When trigonal MoWSe3Te (space group P3m1, No. 156) (2/2 superlattice) is calculated with PBE+D3(BJ), the ρ is 8.561 g/cm3, the average nearest-neighbor distance is 2.566 angstrom, the lattice constant a is 3.332 angstrom, the lattice constant c is 25.99 angstrom, the mean W–neighbor distance (6 nearest neighbors) is 2.585 angstrom and the mean Mo–neighbor distance (6 nearest neighbors) is 2.577 angstrom.

When a freestanding sheet of vanadium(IV) sulfide (two monolayers stacked with a 180° twist, sulfur above sulfur) is calculated with LDA (remark: doubtful), the bilayer E_bind per unit area is 0.237 J/m2.

We ran PBEsol on MoNiCuIr (space group Pmmm) and found that its density of states within about 0.4 eV of the Fermi energy is 1.063 states/eV per atom.

When Co2Ni2CuPd (space group P3m1) (1 + 1 superlattice) is calculated with EAM (force field), the C44 is 51.42 GPa.

When a freestanding sheet of MoSeTe (two stacked monolayers, same orientation, selenium over hollow sites) is calculated with LDA (remark: doubtful), the conduction band minimum below the vacuum level is 3.7 eV.

When a freestanding sheet of WSeTe (two stacked monolayers, same orientation, tellurium over hollow sites) is calculated with PBE+D3(BJ) (remark: doubtful), the conduction band minimum below the vacuum level is 4.3 eV.

When AlAg (space group P4/nmm) is calculated with SCAN, the density of states within about 0.4 eV of the Fermi energy is 0.234 states/eV per atom.

When orthorhombic YTiC4 (space group Pmmm, No. 47) is calculated with SevenNet-0 (machine-learned potential), the average volume per atom is 9 Å^3/atom.

We ran PBE+D3(BJ) on a freestanding sheet of Hf2N2IBr (180°-twisted bilayer, I-on-Hf stacking) and found that its calculated smallest valence-to-conduction band gap at the same k-point is 1.865 eV.

We ran PBEsol on orthorhombic CaZrIr4 (space group Pmma, No. 51) (2/2 superlattice) and found that its density of states within about 0.4 eV of the Fermi energy is 0.730 states/eV per atom.

We ran LDA on a freestanding sheet of Bi2Se2Te (remark: doubtful: it includes the strain energy of another functional's geometry) and found that its E_form is -0.2 eV per atom.

We ran PBE on a freestanding sheet of HfSeTe (2L, parallel, top-layer Te over bottom-layer Hf) (remark: doubtful) and found that its work function is 4.9 eV.

When Co3Ge2 (space group P-6m2) is calculated with PBE, the density of states within about 0.4 eV of the Fermi energy is 1.032 states/eV per atom, the spin polarization around the Fermi energy is -38.94 % and the highest spin magnetic moment among all atomic sites is 0.822 μ_B.

When tetragonal NiPtFe2 (space group P4/mmm, No. 123) (4/4 superlattice) is calculated with PBE, the total magnetic moment per atom is 1.6 μB per atom.

In the lab, Cu2MnIn (Fm-3m) shows a saturation moment per atom of 0.988 μB (L21, spontaneous magnetisation at 4.2 or 5 K). We ran revPBE on L21 Cu2MnIn and found that its total magnetic moment per atom is 0.9 μB per atom.

When tetragonal CoNiAl2 (space group P4/mmm, No. 123) is calculated with PBEsol, the total magnetic moment per atom is 0.1 μB per atom.

When a freestanding sheet of indium(II) sulfide (two monolayers stacked with a 180° twist, sulfur above sulfur) is calculated with HSE06@PBE, the calculated band gap is 2.3 eV.

When a freestanding sheet of niobium(IV) selenide (bilayer, one layer rotated by 180°, Se at the hollow site) is calculated with r2SCAN, the density of states within about 0.2 eV of the Fermi energy is 0.841 states/eV per atom.

We ran LDA on orthorhombic TiCoPtAl (space group Pmmm, No. 47) and found that its calculated band gap is 0.0 eV.

We ran LDA on In2GaAs3 (space group I-4m2) and found that its calculated band gap is 0.0 eV.

We ran RPBE on tetragonal FeW (space group P4/nmm, No. 129) (2/2 superlattice) (remark: not the ground state) and found that its total magnetic moment per atom is 0.8 μB per atom.

When a freestanding sheet of cadmium(II) chloride (bilayer, parallel stacking, Cl over Cl) is calculated with LDA, the ionization potential (IP) is 8.0 eV.

When orthorhombic TiSnO4 (space group Cmmm, No. 65) (1/1 superlattice) is calculated with PBEsol, the ρ is 5.651 g/cm3, the average nearest-neighbor distance is 1.980 angstrom, the lattice constant a is 6.633 angstrom, the cell length b is 6.653 angstrom, the lattice constant c is 3.071 angstrom and the mean Ti–neighbor distance (6 nearest neighbors) is 1.969 angstrom.

When cubic CsRbSnCl6 (space group F-43m, No. 216) (1/1 superlattice) is calculated with PBE, the E_form is -1.7 eV per atom.